GaAlAs2 (P3m1)
functional: HSE06@PBE
calculated lowest direct bandgap: 1.564 eV

ZrSiC2 (P6_3mc)
functional: LDA
formation energy per atom: 0.01 eV/atom

Ti4GeSi7 (C2)
functional: GGA-PBEsol
atomic volume: 14.0 Å³ per atom

NbNi9In2 (P4/mmm), lattice fixed to that of NbNi9Al2
functional: GGA-PBE
remark: doubtful
DOS near E_F (about ±0.4 eV): 0.497 states/eV per atom

TiVO4 (Pc)
functional: r²SCAN
remark: doubtful: it includes the strain energy of another functional's geometry
formation energy per atom: -2.98 eV/atom

Sr2ZrTiO6 (P4/mmm)
functional: PBEsol0
calculated energy gap: 4.04 eV

ScTe3, sheet
functional: GGA-PBEsol
work function: 5.05 eV

Mn2FeV2O8 (Cmce)
functional: PBE+U
formation energy per atom: -2.20 eV/atom

MnI2 (C2/m), -1.6% uniaxial strain along [010]
functional: SCAN
largest atomic spin magnetic moment: 4.447 μB
lab value: unstrained MnI2 (CdI2 type, P-3m1): ordered moment = 4.6 μB (for Mn, helimagnetic phase)

SnGeTe2, freestanding sheet, in-plane strain: +4%, biaxial
functional: PET-MAD-S 1.6 (machine-learned potential)
remark: doubtful: it relaxed to a cell whose proportions differ from the given one's by over 8%; without LO-TO splitting
ω_max(Γ): 191 cm-1

Heusler MnCo2Si (Fm-3m), at p = 2.5 GPa
functional: WC
calculated energy gap: 0.00 eV
lab value: MnCo2Si (full-Heusler, Fm-3m) at ambient pressure: band gap = 0 eV (metallic, no gap)

Sn5Si3 (Cm)
functional: PET-OMat-S (machine-learned potential)
formation energy per atom: 0.15 eV/atom

Cu3PS4 (Pm), +1.6% (001) biaxial strain, out-of-plane dimension fixed
functional: GGA-PBEsol
remark: doubtful
average in-plane normal stress (+ tensile, − compressive): 3.287 GPa

WMoS3Te (P3m1)
functional: PBE+D3(BJ)
lowest ω_opt(Γ) (< 0 if imaginary): 30.69 cm-1

Ge3C (P6_3mc)
functional: GGA-PBE
elastic constant C33: 205.3 GPa
elastic constant C44: 49.77 GPa

SrO2 (I4/mmm)
functional: GGA-PBE
unit-cell parameter a: 3.569 Å
lattice constant c: 6.821 Å
crystallographic density D_x: 4.572 g cm⁻³
mean nearest-neighbor separation: 1.880 Å
lab value: a = 5.03 Å (CaC2 type, larger face-centred tetragonal cell), density = 4.78 g/cm³